First-principles data

When Zn_Mg in MgCuSnS4 (Imma, no. 74) (1 in 4) is calculated with DFT (r2SCAN), the substitutional energy is 1.7 eV.